At the PBE0-D3(BJ)//ωB97X-D3(BJ) level, gaseous SiCl2(NHMe2) (name: dichloro(dimethylamine)silicon) (remark: not checked against measurements) shows an ionization energy without geometry relaxation of 8.16 eV, an AIE of 7.33 eV, an adiabatic electron affinity (optimised anion fragmented but still loosely held together) of 0.40 eV and a VDE (fragmented anion, loosely held together) of 2.65 eV. According to ωB97M-V//ωB97X-D3(BJ), gaseous TeCl(SH) (name: chloro(sulfanyl)tellurium) (remark: not checked against measurements) has an ionization energy without geometry relaxation of 8.81 eV, an AIE of 8.60 eV, an electron affinity (vertical) of 0.55 eV, an AEA of 1.99 eV and a vertical detachment energy of the anion of 3.53 eV. At the r2SCAN-D4//ωB97X-D3(BJ) level, gaseous SiMe2(OSiMe3)2 (name: octamethyltrisiloxane) (remark: this method's mean absolute error is over its lab check's limit) shows an ionization energy without geometry relaxation of 8.74 eV. At the PBE0-D3(BJ)//ωB97X-D3(BJ) level, gaseous TaCl4(OSiMe3) (name: tetrachloro(trimethylsiloxo)tantalum) (remark: not checked against measurements) shows an ionization energy without geometry relaxation of 10.13 eV, an adiabatic ionization potential (cation consists of loosely bound fragments) of 9.21 eV, an electron affinity (vertical) of 1.74 eV, an AEA of 2.03 eV and a vertical detachment energy of the anion of 2.42 eV. According to B2GP-PLYP-D3(BJ)//ωB97X-D3(BJ), gaseous SnCl3(acac) (name: (acetylacetonato)trichlorotin) (remark: not checked against measurements) has an ionization energy without geometry relaxation of 9.70 eV, an AIE of 9.03 eV, an electron affinity (vertical) of 0.80 eV, an AEA of 1.99 eV and a vertical detachment energy of the anion of 3.29 eV. According to ωB97M-V//ωB97X-D3(BJ), gaseous TaMeCl (name: chloro(methyl)tantalum) (remark: not checked against measurements; a ground state's spin is unsure) has an ionization energy without geometry relaxation of 7.34 eV, an AIE of 6.97 eV, an electron affinity (vertical) of 1.16 eV, an AEA of 1.32 eV and a vertical detachment energy of the anion of 1.49 eV. At the PBE0-D3(BJ)//ωB97X-D3(BJ) level, gaseous GaMe2(NH2) (name: amidodimethylgallium) shows an ionization energy without geometry relaxation of 9.18 eV. At the r2SCAN-D4//ωB97X-D3(BJ) level, gaseous Co(CO)2 (name: dicarbonylcobalt) shows an ionization energy without geometry relaxation of 7.37 eV and an AIE of 7.34 eV. According to B2GP-PLYP-D3(BJ)//ωB97X-D3(BJ), gaseous GeF2(NH2) (name: amidodifluorogermanium) (remark: not checked against measurements) has an ionization energy without geometry relaxation of 9.56 eV, an AIE of 8.45 eV, an electron affinity (vertical) of 1.95 eV, an AEA of 2.77 eV and a vertical detachment energy of the anion of 3.55 eV. According to B2GP-PLYP-D3(BJ)//ωB97X-D3(BJ), gaseous Ta(OH) (name: hydroxotantalum) (remark: not checked against measurements; spin-contaminated) has an ionization energy without geometry relaxation of 6.81 eV, an electron affinity (vertical) of 0.30 eV, an AEA of 0.44 eV and a vertical detachment energy of the anion of 0.41 eV. At the PBE0-D3(BJ)//ωB97X-D3(BJ) level, gaseous GaH3(C2H4) (name: (ethylene)trihydridogallium) (remark: not checked against measurements) shows an ionization energy without geometry relaxation of 10.24 eV, an adiabatic IP (cation undergoes rearrangement) of 7.75 eV, an AEA of 0.64 eV and a vertical detachment energy of the anion of 1.96 eV. At the r2SCAN-D4//ωB97X-D3(BJ) level, gaseous SiF2(NHtBu) (name: (tert-butylamido)difluorosilicon) (remark: not checked against measurements) shows an ionization energy without geometry relaxation of 8.20 eV, an AIE of 7.12 eV, an electron affinity (vertical) of 0.69 eV, an AEA of 1.51 eV and a vertical detachment energy of the anion of 2.32 eV. According to CCSD(T)//ωB97X-D3(BJ), gaseous VCl (name: vanadium monochloride) (remark: not checked against measurements; not a one-electron transition, so may not be a spectrum's first strong band) has an ionization energy without geometry relaxation of 7.44 eV. At the B2GP-PLYP-D3(BJ)//ωB97X-D3(BJ) level, gaseous SnH2(tBu) (name: (tert-butyl)dihydridotin) (remark: not checked against measurements) shows an ionization energy without geometry relaxation of 7.52 eV, an AIE of 6.80 eV, an electron affinity (vertical) of 1.22 eV, an AEA of 1.81 eV and a vertical detachment energy of the anion of 2.21 eV. At the ωB97M-V//ωB97X-D3(BJ) level, gaseous Ir(CO)2 (name: dicarbonyliridium) (remark: not checked against measurements) shows an ionization energy without geometry relaxation of 8.36 eV. According to ωB97M-V//ωB97X-D3(BJ), gaseous OsOF4 (name: tetrafluorooxoosmium) (remark: not checked against measurements; far from the other functionals) has an ionization energy without geometry relaxation of 11.53 eV and an AIE of 11.20 eV. At the PBE0-D3(BJ)//ωB97X-D3(BJ) level, gaseous GeI (name: iodogermylidyne radical) (remark: not checked against measurements) shows an ionization energy without geometry relaxation of 7.30 eV, an AIE of 7.25 eV and an AEA of 1.52 eV. According to ωB97M-V//ωB97X-D3(BJ), gaseous Zn(NHMe) (name: (methylamido)zinc) (remark: not checked against measurements; spin-contaminated) has an ionization energy without geometry relaxation of 7.83 eV. At the ωB97M-V//ωB97X-D3(BJ) level, gaseous SnEtCl2 (name: dichloro(ethyl)tin) (remark: not checked against measurements) shows an ionization energy without geometry relaxation of 8.58 eV, an AIE of 7.66 eV, an electron affinity (vertical) of 2.42 eV, an AEA of 3.07 eV and a vertical detachment energy of the anion of 3.45 eV. According to B2GP-PLYP-D3(BJ)//ωB97X-D3(BJ), gaseous CoOBr2 (name: dibromooxocobalt) (remark: not checked against measurements) has an ionization energy without geometry relaxation of 10.96 eV, an adiabatic IP (cation undergoes rearrangement) of 8.87 eV and an electron affinity (vertical) of 4.65 eV. At the PBE0-D3(BJ)//ωB97X-D3(BJ) level, gaseous NMe (name: methylnitrogen) (remark: not checked against measurements) shows an ionization energy without geometry relaxation of 11.06 eV and an adiabatic IP (cation undergoes rearrangement) of 7.65 eV. At the PBE0-D3(BJ)//ωB97X-D3(BJ) level, gaseous TaO2I (name: iododioxotantalum) (remark: not checked against measurements) shows an ionization energy without geometry relaxation of 10.03 eV, an AIE of 9.74 eV and an AEA of 2.77 eV. According to CCSD(T)//ωB97X-D3(BJ), gaseous CF3OCHF2 (name: difluoromethyl trifluoromethyl ether) has an ionization energy without geometry relaxation of 13.89 eV. According to PBE0-D3(BJ)//ωB97X-D3(BJ), gaseous AlMe(NMe2) (name: (dimethylamido)(methyl)aluminium) (remark: not checked against measurements) has an ionization energy without geometry relaxation of 7.20 eV, an AIE of 6.32 eV, an electron affinity (vertical) of 0.57 eV, an AEA of 0.90 eV and a vertical detachment energy of the anion of 1.14 eV. At the B2GP-PLYP-D3(BJ)//ωB97X-D3(BJ) level, gaseous Ir(acac)3 (name: tris(acetylacetonato)iridium) (remark: not checked against measurements) shows an ionization energy without geometry relaxation of 6.86 eV and an AIE of 6.63 eV. According to B2GP-PLYP-D3(BJ)//ωB97X-D3(BJ), gaseous MeCpH (name: 1-methylcyclopentadiene) has an ionization energy without geometry relaxation of 8.14 eV and an AIE of 7.91 eV. At the CCSD(T)//ωB97X-D3(BJ) level, gaseous Sb(CF3) (name: (trifluoromethyl)antimony) (remark: not checked against measurements) shows an ionization energy without geometry relaxation of 9.07 eV, an AIE of 9.09 eV, an electron affinity (vertical) of 1.72 eV, an AEA of 1.82 eV and a vertical detachment energy of the anion of 1.88 eV. At the ωB97M-V//ωB97X-D3(BJ) level, gaseous Si(nBu)F3 (name: butyltrifluorosilane) (remark: not checked against measurements) shows an ionization energy without geometry relaxation of 11.38 eV and an AIE of 10.26 eV. At the ωB97M-V//ωB97X-D3(BJ) level, gaseous PH2(OtBu) (name: (tert-butoxy)phosphine) (remark: not checked against measurements) shows an ionization energy without geometry relaxation of 9.48 eV and an AIE of 8.40 eV. At the CCSD(T)//ωB97X-D3(BJ) level, gaseous SCl (name: sulfur monochloride) (remark: not checked against measurements) shows an ionization energy without geometry relaxation of 9.68 eV, an electron affinity (vertical) of 2.31 eV and a vertical detachment energy of the anion of 2.59 eV. At the ωB97M-V//ωB97X-D3(BJ) level, gaseous TaH2F3 (name: trifluorodihydridotantalum) (remark: not checked against measurements) shows an ionization energy without geometry relaxation of 12.00 eV, an adiabatic IP (cation undergoes rearrangement) of 9.00 eV, an electron affinity (vertical) of 0.54 eV, an AEA of 1.37 eV and a vertical detachment energy of the anion of 2.36 eV. At the ωB97M-V//ωB97X-D3(BJ) level, gaseous BMe3(AsH3) (name: (arsine)trimethylboron) (remark: not checked against measurements) shows an ionization energy without geometry relaxation of 10.12 eV, an AIE of 9.03 eV, an adiabatic electron affinity (optimised anion fragmented but still loosely held together) of 0.22 eV and a VDE (fragmented anion, loosely held together) of 2.34 eV.